DFT results

Compound; Symmetry; Case; Theory; Remark; Result
LaCoZn; P31m, No. 157; V_La^0, 27-atom cell, from the pure elements; PBEsol; -; defect formation energy 3.7 eV
Pt3Pd2Ga (0 1 0) surface; C2/m, No. 12; 4.2 Å film; r²SCAN; -; γ_surf 1.8 J/m2
V5Pd; C2/m, No. 12; -; r²SCAN; -; minimum atomic pair distance r_min 2.503 angstrom
LaScNi4; F-43m, No. 216; Hf_Sc, 1 in 4; HSE06; -; electronic DOS in a window of about ±0.4 eV centered on the Fermi energy 0.409 states/eV per atom
PtPdIn; C2/m, No. 12; -; PET-OMat-S (machine-learned potential); without LO-TO splitting; highest-frequency Γ mode without LO–TO splitting 177 1/cm
Hf2ZrSnSe8; P2/m, No. 10; Sn_Hf^0 (site 2 of 2), 24-atom cell; HLE17; -; electronic DOS in a window of about ±0.4 eV centered on the Fermi energy 0.282 states/eV per atom
Cu3Au-type PtNi3; -; Cu_Pt, 1 in 8; PBEsol; -; substitutional energy 0.4 eV
BaScAgS2Se; Cmcm, No. 63; Cd_Ag, 1 in 6; r²SCAN; doubtful; substitutional energy 0.4 eV